Simulation summary

Compound & Symmetry & System & measured & Theory & Remark & Result \\
\hline
orthorhombic ordered Sn$_{0.5}$Ge$_{0.5}$O$_{2}$ & #65 & -2.4% biaxial strain parallel to (100) & - & HSE06 & - & theoretical band gap 3.37 eV \\
CoNiAl2 & Pmma & - & - & r2SCAN & - & unit-cell edge length a 4.041 Å; cell length b 2.809 Å; cell length c 8.099 Å; mass density 6.199 g cm⁻³; mean nearest-neighbour distance 2.451 Å; shortest Co nearest-neighbour distance 2.444 Å \\
cubic BaMoSe$_{3}$ & #221 & - & - & rMS-RPBEl & - & ΔE$_{f}$ -0.76 eV atom⁻¹ \\
hexagonal Mo$_{2}$Ir$_{3}$Co$_{3}$ & #187 & - & - & MS2 & doubtful: it includes the strain energy of another functional's geometry & ΔE$_{f}$ -0.21 eV atom⁻¹ \\
rhombohedral Hf$_{2}$ReMn$_{3}$ & #166 & - & - & optB86b-vdW & - & V/N 14.7 A^3/atom \\
AuAg2Sb4 & C2/m & - & - & mBEEF & - & electronic density of states near the Fermi level (within about 0.2 eV) 0.380 states/eV per atom \\
Sc2Pd3Ag & P4mm & -2% biaxial strain in the (001) plane & - & r2SCAN & - & V/N 17.0 A^3/atom \\
tetragonal Al$_{3}$NiCu$_{2}$ & #99 & - & - & LDA & doubtful: it includes the strain energy of another functional's geometry & ΔE$_{f}$ -0.34 eV atom⁻¹ \\
monoclinic Ba$_{2}$Sc$_{2}$O$_{5}$ & #12 & - & - & MACE-MPA-0 (machine-learned potential) & - & G$_{Hill}$ 40.21 GPa; E$_{VRH}$ 102.4 GPa; ν$_{H}$ 0.273; isotropic aggregate V$_{P}$ 5.190 km s⁻¹; polycrystalline shear wave velocity 2.901 km s⁻¹; Debye temperature from elastic constants 372.7 K \\
4H-Ag & - & +2% strain applied along the [11$\bar{2}$0] axis & unstrained Ag (Fm-3m): band gap = 0 eV (a metal, no gap) & OFR2 & - & theoretical band gap 0.00 eV \\
rhombohedral Y$_{4}$Au$_{2}$ZnGa & #166 & - & - & PET-OMat-S (machine-learned potential) & - & ΔE$_{f}$ -0.68 eV atom⁻¹ \\
monoclinic Ti$_{6}$CSe$_{2}$ & #12 & -1.2% biaxial strain parallel to (001) & - & r2SCAN & - & unit-cell edge length a 10.09 Å; cell length b 3.264 Å; cell length c 8.023 Å; mass density 5.746 g cm⁻³; mean nearest-neighbour distance 2.316 Å; shortest Ti nearest-neighbour distance 2.132 Å \\